Simulation summary

GGA-PBEsol run on CsRbAl2S4 in C2, monoclinic finished: theoretical band gap Eg = 3.32 eV
HSE run on YAu2Mg2 in I4/mmm finished: lowest zone-center optical phonon frequency (negative if imaginary) = 67.25 1/cm
MACE-MPA-0 (machine-learned potential) run on Cu5Si in R32, rhombohedral finished: average volume per atom = 12.0 A^3/atom
GGA-PBEsol run on WMo2Ru2 in Fmm2, orthorhombic finished: average volume per atom = 14.9 A^3/atom